Calculated properties

We ran r2SCAN meta-GGA on BAs (F-43m) with Ge on 1.56% of the B sites (5.7×10²⁰ cm⁻³) (periodic array of neutral dopants, at the undoped r2SCAN lattice, site symmetry -43m) (remark: not checked against measurements) and found that its mean bond distance between the germanium atom and its first neighbours is 2.314 Å, its shift of Ge away from its nominal lattice site is 0.00 Å and its mean radius R<sub>1</sub> of the replaced atom's first coordination shell in the dopant-free host is 2.072 Å.